Simulation summary

According to rev-vdW-DF2, NbMo3S8 in R3m (remark: doubtful: it includes the strain energy of another functional's geometry) has an energy of mixing from MoS2 and NbS2 in the R3m structure of -1.452 meV/atom.